Crystal	Space group	Case	Theory	Remark	Result
a-HfO2 with a surface OH coverage of 6.7 per nm²	-	dimethylbis(methylcyclopentadienyl)hafnium adsorbed on a full inhibitor layer of bis(dimethylamino)dimethylsilane (bound by SiMe2(NMe2)2 + H* → SiC4H12N* + C2H7N; 1.7 per nm²), A = 1.19 nm² per cell	ωB97M-V//r2SCAN+rVV10	not checked against measurements; crowded by its periodic images; one patch of a glass that a learned potential made	adsorption energy for molecular (undissociated) adsorption, negative if favourable -0.82 eV
IGZO	P2/m, No. 10	(Hf_{In} + V_{O}) complex, cation-ordered, In site with 6 O neighbours (mean 2.19 Å) and O site with 3 In + 1 Zn neighbours (mean 2.12 Å), moment 1 μB in charge state +2 and 0 μB in charge state +1, metastable configuration at charge +2	HISS	one charge is never the lowest (negative U); the pair isn't bound at some charges; one vibration describes it poorly; such barriers missed their lab check, and real ones can be far lower	classical electron-capture energy barrier from the crossing of the configuration-coordinate curves, initial charge +2 0.00 eV; electron capture barrier from Marcus theory (initial charge state +2) 0.00 eV; classical activation energy for hole capture at charge +1, from the CC diagram 0.55 eV; Marcus barrier for hole capture in charge state +1 0.52 eV
dissociation of adsorbed Al(CH3)3I into Al(CH3)3* and I* on Al-terminated Al3Ta(110)	-	-	harmonic transition-state theory on r2SCAN+rVV10//rev-vdW-DF2	the same calculation in rev-vdW-DF2 missed its lab check on barriers; only an estimate, as no saddle converged	lg(k_fwd/s⁻¹) at 200 °C 10.9; lg(k_fwd/s⁻¹) at 300 °C 11.4; lg(k_fwd/s⁻¹) at 400 °C 11.7; base-10 logarithm of the per-site reverse rate constant in s⁻¹ at 300 °C and unit coverages 6.6
the gas-phase reaction Ti(MeCp)(NMe2)3 → Ti(MeCp)H(NMe2)2 + MeN=CH2	-	-	transition-state theory on PBE0-D3(BJ)	not checked against measurements	log10 of the HPL rate constant k∞ in s⁻¹ at 200 °C -11.5; log10 of the HPL rate constant k∞ in s⁻¹ at 300 °C -7.3; log10 of the HPL rate constant k∞ in s⁻¹ at 400 °C -4.3
a-C:H (36 at.% H, C96H54)	-	one HF molecule, at the bottleneck of one cell, 17-membered C ring, centered 1.6 Å from the nearest atom of the unperturbed glass, shortest contact F–H 1.91 Å	r2SCAN+rVV10	not checked against measurements; the glass is a bond-switching model	gas permeation barrier, taken as the maximum insertion energy along the easiest path through the glass with respect to the free gas 0.63 eV; migration barrier from the lowest-energy site to the highest saddle point on the most favorable path through the glass 1.22 eV; ZPE correction to the activation energy of permeation 0.06 eV
Ru(0001), with a quarter layer of O in hcp hollows (2×2)	-	surface Ru atom (bonded to 9 Ru, and to O of the adsorbate; 1.2 Å below the adsorbate-free surface's top heavy atom) beside intact adsorbed MeSO3H, coverage 0.99 per nm²	PBEsol ΔSCF on r2SCAN+rVV10 geometries	its lab check passed, but had no case like this; at best metastable, as a reacted form is lower	Ru 3d5/2 core-level binding energy (CLBE, Fermi-level reference, aligned to one measured peak) 279.77 eV; Ru 3d5/2 chemical shift referenced to the substrate's own Ru 3d5/2 line -0.22 eV
gas-phase reaction Si(iPr)(NMe2)3 → Si(NMe2)3 + iPr	-	-	a collision-limit estimate on PBE0-D3(BJ)	not checked against measurements	log10 k_∞ (s⁻¹), upper bound, 200 °C -14.9; log10 k_∞ (s⁻¹), upper bound, 300 °C -8.6; log10 k_∞ (s⁻¹), upper bound, 400 °C -4.2
gaseous SeO2Br	-	name: bromodioxoselenium	binary-encounter-Bethe (BEB) theory on Hartree-Fock orbitals with an ωB97M-V threshold	not checked against measurements; its ionization threshold is unsure	k_iz (Maxwellian, T_e = 2 eV) 1.1e-16 m³/s; k_iz (Maxwellian, T_e = 3 eV) 1.2e-15 m³/s; k_iz (Maxwellian, T_e = 5 eV) 9.2e-15 m³/s; k_iz (Maxwellian, T_e = 10 eV) 5.4e-14 m³/s
gas-phase formation of SiH2ClSiCl3 and SiCl4 from SiH2Cl2 and Si2Cl6 by silylation	-	-	ωB97M-V//ωB97X-D3(BJ)	-	Eckart tunneling coefficient of the highest-lying transition state at 100 °C 1; Eckart tunneling coefficient of the highest-lying transition state at 200 °C 1; Eckart tunneling coefficient of the highest-lying transition state at 300 °C 1; Eckart tunneling coefficient of the highest-lying transition state at 400 °C 1
MoO(NH2)Cl3* → MoOCl3* + NH2* on the Mo/N-terminated β-Mo2N(001) surface	-	-	harmonic transition-state theory on r2SCAN+rVV10//rev-vdW-DF2	the same calculation in rev-vdW-DF2 missed its lab check on barriers	lg(k_fwd/s⁻¹) at 200 °C 3.8; lg(k_fwd/s⁻¹) at 300 °C 5.4; lg(k_fwd/s⁻¹) at 400 °C 6.6; base-10 logarithm of the per-site reverse rate constant in s⁻¹ at 300 °C and unit coverages 3.7
reaction Ru(acac)* → Ru(CH3C(O)CC(CH3)O)* + H* on Al-terminated RuAl(100)	-	acac: acetylacetonate	harmonic transition-state theory on optB88-vdW//rev-vdW-DF2	the same calculation in rev-vdW-DF2 missed its lab check on barriers; the barrier may be too low, as DFT didn't follow the whole path	lg(k_fwd/s⁻¹) at 200 °C 0.4; lg(k_fwd/s⁻¹) at 300 °C 2.6; lg(k_fwd/s⁻¹) at 400 °C 4.2; base-10 logarithm of the per-site reverse rate constant in s⁻¹ at 300 °C and unit coverages 7.0
amorphous Ga2O3	-	O atom (bonded to 3 Ga; 2.62 Å from the defect) at interstitial H (charge -1; as H on metal; nearest metals Ga at 1.6 Å, Ga at 2.4 Å, Ga at 2.6 Å, Ga at 2.9 Å and Ga at 2.9 Å)	LAK on r2SCAN geometries	such values missed their lab check; a learned potential made the glass; the structure isn't a minimum in HSE06; usually not the lowest form at this charge	¹⁷O quadrupolar coupling constant C_Q 5.01 MHz
reaction Ir(EtCp)(CO)2* + O* → Ir(CO)2* + cyclo[C(CH2CH3)(O)CHCHCHCH]* on Ir(111)	-	-	RPBE//rev-vdW-DF2	the saddle is only one stage's, and another may be higher; a lower path, on which other bonds change too, may exist; a much lower path may exist; DFT didn't follow the whole path	E_act vs. separately adsorbed reactants 1.48 eV
ionizing collision of an electron with a free Hf(O)H molecule producing HfH + O⁺ + 2e	-	-	B2GP-PLYP-D3(BJ)//ωB97X-D3(BJ)	not checked against measurements	minimum energy thermochemically required for the reaction at 0 K 21.60 eV
sapphire (alumina)	-	(Si_{Al} + H_{i}) complex, charge -1, spin 1/2, about C3 symmetry, nucleus: Al with 6 O at 1.84 to 1.98 Å, 3.2 Å from the atom with the most spin, mean of 3 alike	HSE06 hybrid DFT	-	N↑ − N↓ in the atom's Voronoi cell 0.003 electrons; s-orbital spin population in the atom's PAW sphere 0.001 electrons; N_p↑ − N_p↓ in the atom's PAW sphere 0.001 electrons; d-projected spin magnetization within the atom's PAW sphere 0.001 electrons
a-SiO2 with a surface OH coverage of 4.1 per nm²	-	reaction O-H* + Mo(NtBu)2(NMe2)2 → O-Mo(NtBu)2(NMe2)* + HNMe2 (Mo(NtBu)2(NMe2)2 = bis(tert-butylimido)bis(dimethylamido)molybdenum) at a full inhibitor layer of trimethoxy(propyl)silane (bound by Si(nPr)(OMe)3 + H* → SiC5H13O2* + CH4O; 2.8 per nm²), less one molecule per cell,, 10 Pa gas pressure, 1.45 nm² cell	transition-state theory on ωB97M-V//r2SCAN+rVV10	not checked against measurements; one patch of a glass that a learned potential made; the slab has a lower form; with estimated vibrations	Arrhenius activation energy E_a with the adsorbed state as initial state, T = 250 °C 0.72 eV; log10 of the first-order rate constant for reaction of the adsorbed species, in s⁻¹, at 250 °C 3.0; log10 of the backward rate constant (s⁻¹) at 250 °C 6.1; Arrhenius activation energy of the gaseous product's desorption step, 250 °C 1.05 eV; decadic logarithm of the rate constant for release of the gaseous product from the surface in s⁻¹ at 250 °C 9.4; log10 of the reaction probability per surface collision at 250 °C -7.3
cleavage of the Si–C bond of Si(OSiH3)3–CH3, a molecular model of a low-κ organosilicate dielectric, by a pair of HF molecules in water	-	extra explicit H2O: 3, etchant: 1 mol/L, preassociated, mechanism: associative, path: alternative to lowest found	r2SCAN-D4/SMD//B3LYP-D4	this method missed its lab check	free energy of activation ΔG_act (25 °C, max. rise from reactants or any prior minimum) 164.6 kJ mol⁻¹
reaction CoCl* → Co* + Cl* on Co/Si-terminated CoSi(100) precovered with 15.4 Si per nm²	-	in-plane cell area 1.17 nm²	harmonic transition-state theory on RPBE//rev-vdW-DF2	the surface itself rearranges; the layer rearranges into a higher form than its reference, and a lower one may exist	lg(k_fwd/s⁻¹) at 200 °C 13.0; lg(k_fwd/s⁻¹) at 300 °C 13.1; lg(k_fwd/s⁻¹) at 400 °C 13.1; base-10 logarithm of the per-site reverse rate constant in s⁻¹ at 300 °C and unit coverages 2.3
gas-phase protolysis Pt(MeCp)(CH3)3 + H2O2 → Pt(MeCp)(CH3)2(OOH) + CH4	-	-	ωB97X-D3(BJ)	-	interatomic distance R(Pt-O) of the newly created bond in the first product 2.00 angstrom; Mayer bond index for the Pt-O bond formed in the first product 0.77; first product's Hirshfeld charge on platinum 0.53 e; r(H–C) for the bond formed in the second product 1.10 angstrom; H-C Mayer BO (bond formed, product 2) 1.00
Si–N bond cleavage by aqueous OH⁻ in the silicon nitride cluster model Si(NH2)2F-NHSiH3	-	2 additional explicit water molecules, 1 M etchant, associative mechanism	LC-ωPBE-D3(BJ)/SMD//B3LYP-D4	this method missed its lab check; the change with temperature is unreliable; ωB97M-V's Si-N barriers are far below those from measured etch rates	per-bond log10 TST rate (rate in s⁻¹) for 1 M etchant at T = 80 °C 2.9
Ta(NH)I5(a) + H(a) → Ta(NH)I4(a) + HI(a) on an ε-TaN(10-11) slab terminated by N atoms	-	-	r2SCAN+rVV10//rev-vdW-DF2	the same calculation in rev-vdW-DF2 missed its lab check; may include the slab's own magnetism; a pose with a barely broken bond is lower; the barrier may be far too high, as the path may not begin at the reactant's lowest pose; probably too high; only an estimate, as no saddle converged	E_act vs. separately adsorbed reactants 2.48 eV
a 3-atom Cu cluster on bare Si(100), with buckled dimers (p(2×2))	-	lowest form found, unreacted with the surface	r2SCAN+rVV10	this method missed its lab check; may include a change of the surface itself; an atom lies within the surface	E_detach (one atom to an isolated adatom) 0.44 eV
KS2Zr	R-3m, No. 166	-	r2SCAN meta-GGA	the lattice has imaginary phonons at 295 K in one or more functionals	hexagonal lattice constant a 3.745 angstrom; lattice parameter c (hexagonal setting) 22.236 angstrom
Zr at the Σ17 (530)[001] symmetric tilt grain boundary in bcc Mo	-	substituting for Mo 3.0 Å from the boundary plane, one solute atom per 0.87 nm²	r2SCAN meta-GGA	this method missed its lab check	segregation energy ΔE_seg from a bulk Mo substitutional site (negative if bound) -0.25 eV